First-principles data

crystal  symmetry  system  method  electronic density of states near the Fermi level (within about 0.4 eV) [states/eV per atom]
Zn3PtBa  I4mm  In_Zn (5-fold site), sublattice concentration 1/15  mBEEF  0.485